* amorphous SiO2 with 4.1 OH per 100 Å² of surface, reaction O-H* + Mo(C6H6)2 → O-Mo(C6H6)(C6H6·H)* at a full inhibitor layer of acetic acid (bound by AcOH + OH* → C2H3O2* + H2O; 3.4 per nm²), less one molecule per cell,, 1.45 nm² supercell, gas pressure 10 Pa: transition-state theory on HSE06-D3(BJ)//r²SCAN+rVV10 (remark: not checked against measurements; an unconfirmed saddle; one patch of a glass that a learned potential made; the slab has a lower form; with estimated vibrations) log10 of the rate constant from the adsorbed state in s⁻¹ at 250 °C -4.7
* amorphous form of InGaZnO4, Zn atom (bonded to 4 O; 3.28 Å from the defect) at an O vacancy holding one H (charge -1; as H on metal; the missing O was bonded to 2 Ga and 2 Zn; nearest metals Zn at 2.0 Å, Ga at 2.0 Å, Zn at 2.0 Å, Ga at 2.4 Å and Zn at 3.3 Å): r2SCAN (remark: not checked against measurements; a learned potential made the glass; metals trap two of the electrons, and in HSE06 such forms are almost never as stable as charge +1; without the cell's charged background, about 0.2 eV higher per unit of positive charge; with the core hole its sign may differ) initial-state contribution to the Zn 1s binding energy shift from the average over Zn atoms in the defect-free film 0.08 eV, defect-induced initial-state shift in the Zn 1s binding energy of the same atom -0.04 eV
* bare copper(111), reaction MoCp2H2 → MoH(C5H5)2* + H* (MoCp2H2 = bis(cyclopentadienyl)dihydridomolybdenum), 0.88 nm² supercell: r²SCAN+rVV10 (remark: this method missed its lab check on barriers) Ea from the adsorbed state 0.56 eV, apparent barrier (transition state vs. separated reactants) -0.87 eV
* Cu2O (Pn-3m), N on O's site next to N on O's site, charge -1, D2d symmetry, local vibrational mode: the 2nd highest of 3, 2-fold degenerate: r2SCAN (remark: its lab check passed, but had no case like this; a nearby empty level may soften the modes too much) ¹⁴N → ¹⁵N isotope shift of the harmonic frequency with both defect N atoms substituted -17.8 cm-1